Formula, Symmetry, Theory, Result
Ba2CeAg5S6, "C2/m, #12", r²SCAN, field gradient Vzz (Ba) 2.54 ×10²¹ V/m²; field gradient's asymmetry (Ba) 0.47; quadrupole coupling size (Ba) 14.5 MHz; highest NQR line (Ba) 7.51 MHz
PrNHCl, P63mc, r²SCAN, field gradient Vzz (N) 4.26 ×10²¹ V/m²; field gradient's asymmetry (N) 0.00; quadrupole coupling size (N) 2.11 MHz; highest NQR line (N) 1.58 MHz; field gradient Vzz (H) 3.69 ×10²¹ V/m²; field gradient's asymmetry (H) 0.00